Task: estimate the r²SCAN result for a neutral Ag-on-Sn antisite in Ag2SnBiTe4 [P2/m] (32-atom cell).
Answer: mean outward relaxation of the nearest neighbours around the defect -0.015 Å and maximum change in position of a host atom 0.191 Å